Computed values

Crystal  Space group  Functional  Remark  Calculated difference between the minimum direct gap and the fundamental gap with the TASK functional [eV]
KCdGeAs2  P-1  TASK  -  0.13
Rb₂SiP₂  Ibam  TASK  -  0.59
Na₂Zn₂O₃  P2₁/c  TASK  -  0.00
Cu₂ZnSiSeS₃  Cm  TASK  -  0.00
RbK₂TbV₂O₈  P-3m1  TASK  4f levels left out  0.10
AgAl3As2Te2  P-4m2  TASK  -  0.14
LiNbO3-type LiTaO₃  -  TASK  -  0.03
In₃PS₃  Cmc2₁  TASK  -  0.00
LaAgTe2  P21/c  TASK  -  0.00
AgAsO₂  C2  TASK  -  0.22
BaSr2O3  P-3m1  TASK  -  0.00
Sr₃TiO₅  I4/mcm  TASK  -  0.02
Cd4BeTe5  I-4  TASK  -  0.00
NbCoSn  F-43m  TASK  -  0.42
Ce₃Th₄O₁₄  C2/m  TASK  -  0.04
Mg₆Se₅S  C2/m  TASK  -  0.14
HgCd₂Te₃  Cc  TASK  -  0.00
In₂GeSe  I-42d  TASK  -  0.00
MoSeS  P-3m1  TASK  -  0.74
Cs2AgZn(SCN)5  Pmn21  TASK  -  0.00
Rb₅O₂F  Cmcm  TASK  -  0.03
C₂H₅N₃S₂  P2₁  TASK  -  0.03
fluorapatite (Ca₅(PO₄)₃F)  -  TASK  -  0.01
Ba2CdAs2  Cmc21  TASK  -  0.00
K₂CdGeS₄  I-42m  TASK  -  0.15
AgAl3As2Se2  P-4m2  TASK  -  0.03
Li₆Si₂O₇  P-42₁m  TASK  -  0.17
hexagonal ZnTe  P6₃mc  TASK  -  0.00
GeS2  P42/nmc  TASK  -  0.23
Ag₃AsS₄  Pmn2₁  TASK  -  0.00
hexagonal YGaO3  P63cm  TASK  -  0.00
ZnBeTe₂  I-42d  TASK  -  0.10